CaSi2O5 (space group P-1, no. 2), In substituting for Si (site 5 of 5), 1 in 8 | HSE | substitution energy: 7.2 eV
2H β-GaSe, Na substituting for Se, 1 in 16 | r²SCAN+D3(BJ) (remark: doubtful) | substitution energy: 2.2 eV
double perovskite La2ZnPtO6, Se substituting for O (site 3 of 3), 1 in 24 | GGA-PBEsol | substitution energy: 4.1 eV
Ba5Nb4O15 (space group P-3m1, no. 164), Sb substituting for Nb (3-fold site), 1 in 4 | LDA (remark: doubtful: it includes the strain energy of another functional's geometry) | substitution energy: 5.5 eV
Au4CuInSn6 (space group R3, no. 146), Li substituting for Au (site 1 of 4), 1 in 8 | MACE-MPA-0 (machine-learned potential) | substitution energy: -0.2 eV
delafossite PdCoO2 (space group R-3m, no. 166), B substituting for Co, 1 in 7 | r²SCAN | substitution energy: -0.4 eV
In4Ga2As5Sb (space group P2, no. 3), Al substituting for In, 1 in 8 | PET-MAD-S 1.6+D3(BJ) (machine-learned potential) | substitution energy: -0.3 eV
La3Ga3Al8 (space group Immm, no. 71), Si substituting for Ga (10-fold site), 1 in 9 | LDA (remark: doubtful: it includes the strain energy of another functional's geometry) | substitution energy: 0.4 eV